First-principles data

BaGa4Al3 in P4/mmm | DFT-r2SCAN | mean net atomic charge of Ba from Bader analysis 1.20 e | mean net atomic charge of Ga from Bader analysis -0.81 e | mean net atomic charge of Al from Bader analysis 0.68 e
hexagonal Zn6AgHf2 in P6/mmm, #191 | DFT-r2SCAN | plasma energy 4.31 eV | rms band velocity at the Fermi level 5.01 ×10⁵ m/s | bulk resistivity × electron mean free path 14.1 ×10⁻¹⁶ Ω m² | plasma frequency along the direction where it is lowest 3.45 eV | highest plasma frequency ωp in any direction 5.65 eV | resistivity scaling figure of merit ρλ for the best axis 8.01 ×10⁻¹⁶ Ω m²